First-principles data

## wurtzite GaN (P63mc), Ge on N's site, charge +2, spin 3/2, about C3v symmetry, nucleus: Ga with 3 N at 1.90 Å and 1 Ge at 2.41 Å, 2.41 Å from the atom with the most spin
hybrid DFT (HSE06) results
remark: the isotropic part lacks core polarization
gallium-69 hyperfine parameter along the principal axis of weakest coupling: -29.4 MHz
intermediate-magnitude principal value of the ⁶⁹Ga hyperfine tensor: -75.2 MHz
largest-magnitude principal value of the ⁶⁹Ga hyperfine tensor: -75.2 MHz